First-principles data

With r2SCAN+rVV10, we obtain for polar orthorhombic (Pca21) HfO2 with Ba on 6.25% of the cation sites and compensating vacancies on 3.12% of the O sites ((111) film at 0% biaxial strain, one quasi-random Hf30Ba2O62 cell, uniform polarization reversal with oxygen crossing the cation planes, through Pbcm) (remark: not checked against measurements) a switching barrier of 138.2 meV per formula unit, an energy of the reversed state relative to the start, with the dopants left in place of 0.0 meV per formula unit, a spontaneous polarization (half the charge switched along c) of 61.2 μC/cm² and a spontaneous polarization (normal to the film) of 35.5 μC/cm².
With r2SCAN on r2SCAN+rVV10 geometries, we obtain for a C atom (bonded to 2 H, N and C) of intact adsorbed HNEtMe on O(2×2)/Ru(0001) surface with hcp-site O at 1/4 ML coverage (coverage 0.99 per nm²) a Bader charge of C (ground state) of 0.36 e, a Bader charge of C (with the core hole, counting its charge) of -0.76 e and an adsorbate's gain of Bader electrons with the core hole (which overstates the charge transfer) of 0.34.
With LAK on r2SCAN geometries, we obtain for a Zn atom (bonded to 4 O; 2.86 Å from the defect) at interstitial H (charge +1; as a hydroxyl; nearest metals Ga at 2.2 Å, Ga at 2.4 Å, Zn at 2.5 Å, Zn at 2.7 Å and Zn at 2.9 Å) in amorphous oxide of Ga and Zn in the atomic ratio 1:2 (remark: such values missed their lab check; a learned potential made the glass) a quadrupole coupling C_Q of ⁶⁷Zn of -28.1 MHz.
With r2SCAN, we obtain for vacancy-mediated hafnium diffusion in NTi [Fm3̄m] (on Ti's site, paired with a vacancy of Ti) (remark: not checked against measurements) a solute-vacancy binding energy (positive if they attract) of 0.16 eV.
Calculations on an O atom (bonded to 2 In and 2 Zn; 2.59 Å from the defect) at interstitial H (charge -1; as a hydroxyl; nearest metals Zn at 2.5 Å, In at 2.5 Å, Zn at 2.5 Å, Zn at 2.6 Å and In at 2.7 Å) in amorphous In-Ga-Zn oxide (In:Ga:Zn = 2:1:3) with LAK on r2SCAN geometries (remark: such values missed their lab check; a learned potential made the glass; it may ionize in a larger cell; metals trap two of the electrons, and in HSE06 such forms are almost never as stable as charge +1) yield a quadrupole coupling C_Q of ¹⁷O of -1.41 MHz.
With binary-encounter-Bethe (BEB) theory on G0W0 levels//ωB97X-D3(BJ), we obtain for gaseous GeMe3(SiMe3) (name: trimethyl(trimethylsilyl)germane) (remark: not checked against measurements) a total electron-impact ionization cross section at 10 eV of 0.243 Å², a total electron-impact ionization cross section at 12 eV of 1.38 Å², a total electron-impact ionization cross section at 15 eV of 4.24 Å², a total electron-impact ionization cross section at 20 eV of 11.0 Å², a total electron-impact ionization cross section at 30 eV of 20.0 Å² and a total electron-impact ionization cross section at 50 eV of 26.5 Å².
With LAK on r2SCAN geometries, we obtain for an In atom (bonded to 6 O; 3.61 Å from the defect) at an O vacancy holding one H (charge -1; as H on metal; the missing O was bonded to 1 In, 1 Ga and 2 Zn; nearest metals In at 1.6 Å, Ga at 1.6 Å, Zn at 2.5 Å, Ga at 2.9 Å and Zn at 2.9 Å) in amorphous In-Ga-Zn-O (In:Ga:Zn = 1:1:2) (remark: such values missed their lab check, which had only other elements; a learned potential made the glass; metals trap two of the electrons, and in HSE06 such forms are almost never as stable as charge +1) a quadrupole coupling C_Q of ¹¹⁵In of -160 MHz.
With r2SCAN, we obtain for (100) cleavage through a layer of substitutional Zn on Cu sites in Cu [Fm3̄m] (3.92 Zn per nm² or 1 per 4 primitive cells of the plane, neutral cell, cut between atomic planes 1.79 Å apart, with Zn on the relaxed surface after cleaving) a Bader charge of Zn of 0.19 e, a shortest Zn-Cu distance of 2.528 Å and a height of Zn above the outermost host atom of 0.09 Å.
With PBEsol ΔSCF on r2SCAN+rVV10 geometries, we obtain for a Br atom (bonded to Ga; accepting 2 H bonds from O; one of 3 alike) of intact adsorbed GaBr3 on (0001)-oriented α-Al₂O₃ with its surface hydroxylated to 15.3 bridging OH per nm² (coverage 0.73 per nm²) (remark: its lab check passed, but had no case like this) a core-level Br 3d5/2 binding energy (from the vacuum level of the adsorbate-free surface, calibrated to one measured line) of 73.96 eV.
With ωB97M-V/SMD//B3LYP-D4, we obtain for the first transition state in the aqueous cleavage of the Si-N bond of Si(NH2)2(OH)-N(SiH3)2 (a cluster model of silicon nitride) by F⁻ with NH4⁺ (3 further explicit waters, etchant at 1 mol/L, its parts already together, associative path; at this point: Si-F forms) a Si-N Wiberg bond order (bond to the leaving group) of 0.78, an intrinsic atomic orbital charge on the central Si of 1.79 e, an intrinsic atomic orbital charge on the leaving N of -1.32 e and a Si-F Wiberg bond order (forming bond) of 0.13.
With HSE06, we obtain for V_O plus 2 N replacing 2 neighboring O, near the a-HfO₂/a-InGaZn₄O₇ heterointerface (0.2 Å into the amorphous HfO2 from interface 1) (remark: one site in one model; involves a charge at which two N have bonded as N2 or its anion; the defect moves or rebonds away from this site; its depth differs with its charge; this method missed its lab check) an isotropic N-14 hyperfine coupling of the atom with the most spin (charge state +5) of 14.1 MHz.
Calculations on I on one top-plane Si site of the Si-terminated hexagonal MoSi₂(101̄1) surface (I relaxes off the site) with BEEF-vdW on rescaled rev-vdW-DF2 geometries (remark: the same calculation in rev-vdW-DF2 missed its lab check on pure metals) yield a substitution energy (I taken from gaseous HI minus ½ H2, Si returned to solid Si) of -0.62 eV and a segregation energy (from the like site 4.5 Å deep, negative if this site is favored) of -5.33 eV.
Calculations on one N2 molecule in TiO₂ glass (at one cell's bottleneck, centred 1.57 Å from the nearest atom of the undisturbed glass, closest contact N to O 2.17 Å) with rev-vdW-DF2 on r2SCAN+rVV10 geometries (remark: not checked against measurements; a learned potential made the glass; bonds of the glass change; the gas only turns or shifts at the saddle; the barrier is only a lower bound for its path; a lower path may be missing) yield a barrier to permeation (highest point of the easiest path through the glass, relative to the free gas) of 4.28 eV and a barrier to diffusion (highest point of the easiest path through the glass, relative to the lowest site) of 3.31 eV.
Calculations on CH₂ adsorbed on a Rh(111) slab already carrying 2.5 Me-amd per nm² (1.57 nm² cell, Me-amd: N,N'-dimethylacetamidinate) with rev-vdW-DF2 (remark: this method missed its lab check on clean surfaces; the clean surface's cell may differ in width) yield a change in adsorption energy from the clean surface (positive if weaker) of 0.08 eV.
Calculations on a Zn atom (bonded to 4 O at 1.91 to 2.16 Å) in amorphous oxide of In and Zn in the atomic ratio 1:1 (defect-free, quenched sample 7) with HSE06 on r2SCAN geometries (remark: such values missed their lab check; a learned potential made the glass) yield a quadrupole coupling C_Q of ⁶⁷Zn of 25.3 MHz.
With B3LYP-D4/C-PCM, we obtain for the second intermediate in the aqueous cleavage of the Si-Sb bond of Si(OH)3-SbH2 (a cluster model of antimony-doped silicon) by F⁻ (3 further explicit waters, etchant at 1 mol/L, associative path; at this point: with the bond broken and a new group on the center) a Si-Sb distance (bond to the leaving group) of 4.358 Å, a Si-F distance (new bond) of 1.620 Å and an angle between the new bond and the bond to the leaving group of 168 degrees.
Calculations on interstitial Fe in monoclinic HfO2 [P21/c] (in its lowest form at each charge) with HSE06 (remark: the supercell may bias an open shell's anisotropy; not checked against measurements) yield a lowest principal value of the elastic dipole (positive if it expands the crystal) (charge +3, Fermi level at the valence band top) of 3.1 eV, a middle principal value of the elastic dipole (positive if it expands the crystal) (charge +3, Fermi level at the valence band top) of 11.6 eV and a highest principal value of the elastic dipole (positive if it expands the crystal) (charge +3, Fermi level at the valence band top) of 18.4 eV.
Calculations on a C atom (in C2H5Ga; bonded to 2 H, C and Ga) of the adsorbed product of the step O-H* + O-GaEt2* → (O)2GaEt* + C2H6 (earlier: GaEt3 binds at O-H and loses Et as C2H6) on amorphous InGaZnO4 with 6.9 OH per nm² (coverage 0.86 per nm²) with r2SCAN ΔSCF on r2SCAN+rVV10 geometries (remark: its lab check passed, but had no case like this; one small patch, and a learned potential made the glass; the surface is metastable, as it has a lower form; the product may have lower forms) yield a core-level C 1s binding energy (from the vacuum level of the adsorbate-free surface, calibrated to one measured line) of 288.74 eV.
With HSE06, we obtain for palladium replacing niobium in trigonal LiNbO₃ a distance from the Pd atom to its nearest neighbour, O (charge +4) of 1.88 Å, a displacement of the Pd atom from the lattice site (charge +4) of 0.65 Å, a distance from the Pd atom to its nearest neighbour, O (charge 0) of 1.92 Å, a displacement of the Pd atom from the lattice site (charge 0) of 0.19 Å, a distance from the Pd atom to its nearest neighbour, O (charge -1) of 1.97 Å and a displacement of the Pd atom from the lattice site (charge -1) of 0.15 Å.
With r2SCAN+rVV10, we obtain for an adsorbed Pt monomer on Ir(111) stretched biaxially by 3% a distance to the nearest Ir atom (at the easiest hop's saddle) of 2.47 Å, a height above the clean surface's outermost atom (at the easiest hop's saddle) of 1.93 Å, a Bader charge (at the easiest hop's saddle) of -0.18 e and a magnitude of its Hirshfeld spin moment (at the easiest hop's saddle) of 0.00 μB.
With HISS, we obtain for a Ga vacancy near the interface of a SiO₂ layer on a GaN(11̄00) substrate (3.4 Å into the GaN from interface 2, at a site bonded to 4 N) (remark: one site in one model; the defect moves or rebonds away from this site; not converged with the cell's size; the same calculation in HSE06 missed its lab check) a transition level above valence band of GaN (+4/+3) of 0.54 eV.
Calculations on iron at an interstitial site in ordered Mg₀.₅Zn₀.₅Se [P4̄m2] (an ordered alloy) with r2SCAN+rVV10 with HSE06 band edges (remark: a lower state may be missing) yield a zero phonon line (electron capture at charge +2) of 1.79 eV, a relaxation energy (electron capture at charge +2) of 0.43 eV and an emission width at 300 K (electron capture at charge +2) of 0.36 eV.
With HSE06, we obtain for Mg on Si's site next to P on C's site in 4H-SiC [P63mc] (in its lowest form at each charge) (remark: the spin is unsure; not checked against measurements) a lowest principal value of the elastic dipole (positive if it expands the crystal) (charge +1, Fermi level at the valence band top) of 14.3 eV, a middle principal value of the elastic dipole (positive if it expands the crystal) (charge +1, Fermi level at the valence band top) of 29.0 eV and a highest principal value of the elastic dipole (positive if it expands the crystal) (charge +1, Fermi level at the valence band top) of 31.1 eV.
Calculations on MeOH adsorbed on α-cristobalite SiO2(101) with 4.9 Si-H per nm² (coverage 0.61 per nm², intact) with r2SCAN+rVV10 (remark: not checked against measurements) yield an adsorption energy (negative if bound) of -0.35 eV.